Computed values

* Mo3Ni in Pm-3m: PET-OMAD-S (machine-learned potential) bulk modulus B0 256 GPa